Calculated properties

Compound	System	Method	Remark	Electron-impact TICS at 100 eV [Å²]	Electron-impact TICS at 200 eV [Å²]	Electron-impact TICS at 500 eV [Å²]	Electron-impact TICS at 1000 eV [Å²]
gaseous MgClI	name: chloroiodomagnesium	binary-encounter-Bethe (BEB) theory on G0W0 levels//ωB97X-D3(BJ)	not checked against measurements	10.5	7.62	4.17	2.45